{"formula": "single W adatom at a densely packed step edge of Pt(100)", "xc": "r2SCAN+rVV10", "remark": "this method missed its lab check on barriers; the adatom is metastable, as it's lower once it enters or rearranges the surface; the program warned about an electronic state", "descent saddle-point energy for the exchange mechanism, relative to the upper-edge adsorption site [eV]": 0.166}
{"formula": "single Ir adatom at a B-type step on Ir(111) with Sn in every other edge site", "xc": "RPBE", "remark": "the same calculation in r2SCAN+rVV10 missed its lab check on barriers; the adatom is metastable, as it's lower once it enters or rearranges the surface; the added element's arrangement is assumed", "descent saddle-point energy for the exchange mechanism, relative to the upper-edge adsorption site [eV]": 0.392, "Ehrlich–Schwoebel barrier for exchange (step-descent saddle energy minus terrace saddle energy) [eV]": 0.016}
{"formula": "a single Co adatom at an A step (with a square microfacet) of Ru(0001)", "xc": "r2SCAN+rVV10", "remark": "this method missed its lab check on barriers; the program warned about an electronic state; the slab's magnetism may be an artefact", "descent saddle-point energy for the exchange mechanism, relative to the upper-edge adsorption site [eV]": 0.611, "Ehrlich–Schwoebel barrier for exchange (step-descent saddle energy minus terrace saddle energy) [eV]": 0.621}